Calculated properties

1. wurtzite gallium mononitride, Ru at an interstitial site, charge +1, spin 1/2, about Cs symmetry, nucleus: Ga with 4 N at 1.94 to 1.95 Å, 4.12 Å from the atom with the most spin, mean of 2 alike: DFT-HSE06 (remark: this charge is never the stable one) quadrupole coupling eQVzz/h of ⁶⁹Ga 9.81 MHz, field-gradient asymmetry η 0.14, net spin on the atom (in its Voronoi cell) 0.002 electrons, net s spin on the atom (in its PAW sphere) 0.001 electrons, net p spin on the atom (in its PAW sphere) 0.001 electrons
2. gaseous CoCl2(py), name: dichloro(pyridine)cobalt: binary-encounter-Bethe (BEB) theory on G0W0 levels//ωB97X-D3(BJ) (remark: not checked against measurements) electron-impact ionization rate coefficient (Maxwellian electrons, kT = 2 eV) 5e-16 m³/s, electron-impact ionization rate coefficient (Maxwellian electrons, kT = 3 eV) 4.3e-15 m³/s, electron-impact ionization rate coefficient (Maxwellian electrons, kT = 5 eV) 2.8e-14 m³/s, electron-impact ionization rate coefficient (Maxwellian electrons, kT = 10 eV) 1.5e-13 m³/s